rock-salt BaO (Fm-3m), external pressure of 2 GPa | TPSS | calculated smallest direct gap 2.002 eV; vs experimental value: BaO (NaCl type, Fm-3m) at ambient pressure: smallest direct gap 3.98 eV (single crystal, 2 K, direct gap at X point)
TaTiSi (P-62m) | DFT-PBEsol | elastic constant C33 269.9 GPa | elastic constant C44 121.8 GPa | Poisson's ratio (Hill average) 0.279 | longitudinal speed of sound in a polycrystal 5.917 km/s | transverse speed of sound in a polycrystal 3.277 km/s | elastic Debye temperature 437.0 K
SnSiGe2 (P3m1), at 6 GPa | DFT-PBEsol | density of states within about 0.2 eV of the Fermi level 0.127 states/eV per atom
LiFeBr$_{4}$ (I-4) | LAK | largest spin moment on one atom 3.888 μB
Ta$_{5}$Al (Cmmm) | DFT-HSE06 | formation energy -0.11 eV/atom
HgZn$_{3}$S$_{2}$Te$_{2}$ (P3m1) | DFT-PBEsol | formation energy -0.40 eV/atom
double perovskite Ba2ScTaO6 (Fm-3m) | DFT-PBEsol | lowest optical phonon at the zone centre (negative if imaginary) 84.69 cm⁻¹ | mean lattice thermal conductivity at 300 K 5.857 W/(m K) | mean lattice thermal conductivity at 300 K with a single isotope of each element 5.875 W/(m K)
BaMgPt$_{2}$In (I-4m2) | DFT-PBEsol | phonon-limited resistivity at 300 K 16.3 μΩ cm
RbMgCl3 (Pm-3m), -1% biaxial strain in the (110) plane | DFT-PBEsol | static dielectric constant 9.0
CsLiSe (P4$_{2}$/mmc) | DFT-PBEsol | lowest optical phonon at the zone centre (negative if imaginary) -146.8 cm⁻¹ | mean electronic relative permittivity 4.242 | long-wavelength refractive index (mean over directions) 2.060
ZrPbO$_{4}$ (I-4m2) | DFT-HSE06 | calculated smallest direct gap 3.305 eV
RbHO (Cmc21) | r2SCAN+rVV10 | calculated smallest direct gap 4.374 eV
Ti$_{6}$InGaN$_{2}$ (Fm-3m) | DFT-r2SCAN | formation energy -1.02 eV/atom
ε-Co$_{3}$N | HISS (remark: doubtful: the cell isn't fully relaxed) | calculated band gap 0.00 eV
ZrGeC2 (P3m1) | DFT-HSE06 | calculated band gap 1.96 eV
ZrAgZn$_{2}$ (Fm-3m) | DFT-HSE06 | calculated band gap 0.00 eV